{"compound": "ZnMnSb", "space_group": "No. 11", "method": "DFT-r2SCAN", "remark": "metallic, and in good metals electrons carry most of the heat", "bulk-to-shear modulus ratio": 1.56, "longitudinal acoustic velocity [km s⁻¹]": 3.89, "vt [km s⁻¹]": 2.29, "Debye sound velocity vD [km s⁻¹]": 2.54, "Debye characteristic temperature [K]": 283, "κL,min [W m-1 K-1]": 0.66}
{"compound": "MoGd2O6", "space_group": "No. 142", "method": "DFT-r2SCAN", "bulk-to-shear modulus ratio": 2.43, "longitudinal acoustic velocity [km s⁻¹]": 5.14, "vt [km s⁻¹]": 2.65, "Debye sound velocity vD [km s⁻¹]": 2.97, "Debye characteristic temperature [K]": 372, "κL,min [W m-1 K-1]": 1.0}
{"compound": "TiAlLa3S7", "space_group": "No. 173", "method": "DFT-r2SCAN", "bulk-to-shear modulus ratio": 1.96, "longitudinal acoustic velocity [km s⁻¹]": 4.83, "vt [km s⁻¹]": 2.66, "Debye sound velocity vD [km s⁻¹]": 2.96, "Debye characteristic temperature [K]": 309, "κL,min [W m-1 K-1]": 0.69}
{"compound": "MoTaCN", "space_group": "No. 44", "method": "DFT-r2SCAN", "remark": "metallic, and in good metals electrons carry most of the heat", "bulk-to-shear modulus ratio": 1.35, "longitudinal acoustic velocity [km s⁻¹]": 7.75, "vt [km s⁻¹]": 4.73, "Debye sound velocity vD [km s⁻¹]": 5.22, "Debye characteristic temperature [K]": 708, "κL,min [W m-1 K-1]": 2.0}
{"compound": "Al2Cu3Se6", "space_group": "No. 122", "method": "DFT-r2SCAN", "remark": "metallic, and in good metals electrons carry most of the heat", "bulk-to-shear modulus ratio": 2.75, "longitudinal acoustic velocity [km s⁻¹]": 3.70, "vt [km s⁻¹]": 1.83, "Debye sound velocity vD [km s⁻¹]": 2.05, "Debye characteristic temperature [K]": 217, "κL,min [W m-1 K-1]": 0.52}
{"compound": "Pt9CrHf2", "space_group": "No. 123", "method": "DFT-r2SCAN", "remark": "metallic, and in good metals electrons carry most of the heat", "bulk-to-shear modulus ratio": 2.36, "longitudinal acoustic velocity [km s⁻¹]": 4.46, "vt [km s⁻¹]": 2.32, "Debye sound velocity vD [km s⁻¹]": 2.60, "Debye characteristic temperature [K]": 309, "κL,min [W m-1 K-1]": 0.81}
{"compound": "C2H8Cl2N4NiS2", "space_group": "No. 9", "method": "r2SCAN+rVV10", "bulk-to-shear modulus ratio": 2.32, "longitudinal acoustic velocity [km s⁻¹]": 3.62, "vt [km s⁻¹]": 1.89, "Debye sound velocity vD [km s⁻¹]": 2.12, "Debye characteristic temperature [K]": 273, "κL,min [W m-1 K-1]": 0.77}
{"compound": "heidornite (Na2Ca3B5O18S2H2Cl)", "method": "DFT-r2SCAN", "bulk-to-shear modulus ratio": 1.39, "longitudinal acoustic velocity [km s⁻¹]": 6.39, "vt [km s⁻¹]": 3.87, "Debye sound velocity vD [km s⁻¹]": 4.27, "Debye characteristic temperature [K]": 569, "κL,min [W m-1 K-1]": 1.6}
{"compound": "CaLa2Sb2", "space_group": "P4/mbm", "method": "r2SCAN+rVV10", "remark": "metallic, and in good metals electrons carry most of the heat", "bulk-to-shear modulus ratio": 1.53, "longitudinal acoustic velocity [km s⁻¹]": 4.19, "vt [km s⁻¹]": 2.48, "Debye sound velocity vD [km s⁻¹]": 2.74, "Debye characteristic temperature [K]": 257, "κL,min [W m-1 K-1]": 0.50}
{"compound": "Zn3Pt2IrY3", "space_group": "No. 189", "method": "DFT-r2SCAN", "remark": "metallic, and in good metals electrons carry most of the heat", "bulk-to-shear modulus ratio": 3.17, "longitudinal acoustic velocity [km s⁻¹]": 4.01, "vt [km s⁻¹]": 1.89, "Debye sound velocity vD [km s⁻¹]": 2.13, "Debye characteristic temperature [K]": 236, "κL,min [W m-1 K-1]": 0.60}
{"compound": "RhMoNb2", "space_group": "No. 123", "method": "DFT-r2SCAN", "remark": "metallic, and in good metals electrons carry most of the heat", "bulk-to-shear modulus ratio": 3.06, "longitudinal acoustic velocity [km s⁻¹]": 5.77, "vt [km s⁻¹]": 2.75, "Debye sound velocity vD [km s⁻¹]": 3.10, "Debye characteristic temperature [K]": 364, "κL,min [W m-1 K-1]": 0.98}
{"compound": "Hg3SeS2", "space_group": "Cc", "method": "r2SCAN+rVV10", "bulk-to-shear modulus ratio": 4.58, "longitudinal acoustic velocity [km s⁻¹]": 3.13, "vt [km s⁻¹]": 1.29, "Debye sound velocity vD [km s⁻¹]": 1.46, "Debye characteristic temperature [K]": 145, "κL,min [W m-1 K-1]": 0.36}